DFT results

| Crystal | Space group | System | Functional | Result |
|---|---|---|---|---|
| trigonal InGa2Al3As6 | P3m1 | -0.8% uniaxial strain along [11-20] | AK13 | electron band mass 0.20 m0 |
| Cd2SO4 | P2/c | - | LDA+U | computed electronic band gap 1.70 eV |